Calculated properties

AlMn (space group Pm-3m, cubic), Zn substituting for Mn (Zn_Mn), 1 in 16; DFT (PBEsol); density of states within about 0.4 eV of the Fermi energy: 0.950 states/eV per atom; spin polarization ratio near the Fermi energy: -70.06 %; net μ_spin per cell: 26.67 μ_B; largest on-site spin moment: 2.314 μ_B
Rh2NiFe7Ta2 (space group Pm, monoclinic), far pair; v2-sregTM; density of states within about 0.4 eV of the Fermi energy: 0.906 states/eV per atom; spin polarization ratio near the Fermi energy: -15.45 %; net μ_spin per cell: 26.3 μ_B; largest on-site spin moment: 1.965 μ_B
La6CaTe8 (space group I4/mmm, tetragonal), neutral Te vacancy (V_Te) (5-fold site), 30-atom cell; DFT (LDA); density of states within about 0.4 eV of the Fermi energy: 0.481 states/eV per atom
SnPdPt6 (space group P4/mmm, tetragonal), neutral Pt vacancy (V_Pt) (next to 4 Pd and 8 Pt), 32-atom cell; DFT (r2SCAN); density of states within about 0.4 eV of the Fermi energy: 0.965 states/eV per atom
In3AgIr2Y3 (space group P31m, trigonal); mTASK; density of states within about 0.4 eV of the Fermi energy: 0.525 states/eV per atom
Ni3La2MgSb4 (space group P-4m2, tetragonal), neutral antisite Mg on the Sb sublattice (Mg_Sb) (site 3 of 3), 30-atom cell; DFT (PBEsol); density of states within about 0.4 eV of the Fermi energy: 0.412 states/eV per atom
YCo3 (space group C2/m), neutral Co vacancy (site 1 of 3), 36-atom cell; DFT (PBEsol); density of states within about 0.4 eV of the Fermi energy: 1.336 states/eV per atom; spin polarization ratio near the Fermi energy: -53.92 %; net μ_spin per cell: 28.34 μ_B; largest on-site spin moment: 1.444 μ_B
Ta5CN4 (space group P-6m2, hexagonal); OFR2; density of states within about 0.4 eV of the Fermi energy: 0.318 states/eV per atom
Al4TaHf (space group F-43m, cubic), neutral antisite Al on the Hf sublattice (Al_Hf), 48-atom cell; HSEsol; density of states within about 0.4 eV of the Fermi energy: 0.356 states/eV per atom
anti-CdI2-type Ti2O (space group P-3m1, trigonal), S substituting for O (S_O), 1 in 9; DFT (r2SCAN); density of states within about 0.4 eV of the Fermi energy: 0.396 states/eV per atom
Ti3WMo2B4 (space group Amm2), neutral N interstitial, 30-atom cell; DFT (PBEsol); density of states within about 0.4 eV of the Fermi energy: 0.335 states/eV per atom
hexagonal Sb2Te (space group P-3m1), In substituting for Sb (site 2 of 3), 1 in 24; hybrid DFT (HSE06); density of states within about 0.4 eV of the Fermi energy: 0.135 states/eV per atom